Calculated properties

Crystal  Space group  System  experimental value  Theory  Remark  Result
BiZr8Te15  C2/m  -  -  DFT (r2SCAN)  -  heat of formation -0.95 eV per atom
Ag2WO4  P21/c  no spin  Ag2WO4 (phase not stated): formation enthalpy -221.2 kcal/mol (298 K)  DFT (r2SCAN)  -  heat of formation -1.41 eV per atom
V13S24  R-3  -  -  DFT (r2SCAN)  -  average volume per atom 18.1 A^3/atom
Ba4Pt2HfTiO12  P6_3mc  K_Ba  -  r2SCAN+rVV10, against HSE06's band edges  -  depth ΔE of the deepest defect level from the closer of Ec and Ev 0.45 eV; acceptor transition level of the dopant relative to the valence-band maximum 0.45 eV
orthorhombic perovskite KHgF3  -  -  -  DFT (r2SCAN)  -  mass per unit volume 5.73 g/cm³; formation energy with respect to competing phases 5 meV/atom; E_coh 2.94 eV per atom
LuSc22MoSe24S24  P1  -  -  DFT (r2SCAN)  the magnetic order is undecided  maximum on-site magnetic moment 1.92 Bohr magnetons; μ_0M_s 0.02 T; magnetic energy difference ΔE = E_other − EFM (lowest-energy other order) 0.0 meV per magnetic atom
Mn2FeAu2  I4/mmm  -  -  DFT (r2SCAN)  -  average volume per atom 15.7 A^3/atom
(111) Al3RuO6 surface  C2  -  -  DFT (r2SCAN)  -  specific surface energy 1.88 J/m2
Si22BAsO48  C2  -  -  DFT (r2SCAN)  -  calculated band gap including spin-orbit coupling 3.94 eV
Ba2Pt3Ag6Cd8  R-3m  -  -  r2SCAN-L  -  heat of formation -0.30 eV per atom
(211) Pt7Ge surface  Fm-3m  -  -  DFT (r2SCAN)  -  specific surface energy 1.64 J/m2
CuBS2  I-42d  (110) surface  -  DFT (r2SCAN)  -  ionisation energy 5.54 eV
Ca2SnSe3  C2/c  -  -  DFT (r2SCAN)  -  bulk modulus B0 52 GPa
NaFe2(AsO4)(SO4)2  P-1  -  -  r2SCAN+rVV10  -  total magnetic moment per atom 0.00 μ_B/atom
VB3  C2/m  -  -  DFT (r2SCAN)  -  total magnetic moment per atom 0.00 μ_B/atom
(0001) W4Pt2C3 surface  P6_3/mmc  -  -  DFT (r2SCAN)  -  specific surface energy 1.54 J/m2
Ba2Sr2Cu2MgScO5TeSeF  P4/nmm  -  -  HSE06+D3  -  total magnetic moment per atom 0.00 μ_B/atom
(120) KLaCu2Sb2S6 surface  Pmn2_1  -  -  the study of adsorption in HSE06+D4 (starting from r2SCAN+rVV10's structures)  -  energy of adsorption of CO from the D4-corrected HSE06 hybrid functional -0.93 eV
Cr3VO6  R-3  -  -  r2SCAN+U  -  shear modulus G 114 GPa; elastic modulus 294 GPa
MgGaAsS  R3m  -  -  r2SCAN+rVV10  -  mass per unit volume 3.67 g/cm³; formation energy with respect to competing phases 110 meV/atom; E_coh 3.71 eV per atom
Mg10VO12  C2  -  -  r2SCAN+U  -  average volume per atom 9.6 A^3/atom
TaMo2Te4  P-1  (001) surface  -  DFT (r2SCAN)  -  work function φ 4.88 eV
Ba3AlHO4  Pnma  -  -  hybrid DFT (HSE06)  -  calculated band-gap energy 5.30 eV
Li2HgSnSe4  Pmn2_1  -  -  r2SCAN+rVV10  -  shear modulus G 13 GPa; elastic modulus 34 GPa
Cd7Sb2Te4  P4_2/nmc  -  -  r2SCAN+rVV10  -  mass per unit volume 5.98 g/cm³; formation energy with respect to competing phases 16 meV/atom; E_coh 2.24 eV per atom
Ba2TaAs3  C2/c  -  -  r2SCAN+rVV10  -  total magnetic moment per atom 0.00 μ_B/atom
CuBeGaSeS2  Cc  -  -  r2SCAN+rVV10  -  mass per unit volume 4.41 g/cm³; formation energy with respect to competing phases 58 meV/atom; E_coh 4.09 eV per atom
AlF3  Pnma  -  AlF3 (R-3c): density 3.07 g/cm³ (288 to 298 K), cohesive energy 2067.5 kJ/mol (298.15 K, enthalpy of atomisation at 298 K)  DFT (r2SCAN)  -  mass per unit volume 3.52 g/cm³; formation energy with respect to competing phases 273 meV/atom; E_coh 5.15 eV per atom
K2Ag(HF2)I2  C2221  Rb on K's site  -  the study of a defect (r2SCAN+rVV10, against HSE06's band edges)  -  defect formation energy E_f (EF at midgap, most favorable chemical potentials) 0.09 eV
Mg4Rh7Ge6  Im-3m  -  -  DFT (r2SCAN)  -  shear modulus G 59 GPa; elastic modulus 157 GPa
Cu2SiS3  C2  -  -  hybrid DFT (HSE06)  -  average volume per atom 17.9 A^3/atom
Sr2LaAlO5  P21/c  -  -  r2SCAN+U, at the excited state's structure  -  depth of the Ce³⁺ 5d level below the conduction band minimum 0.61 eV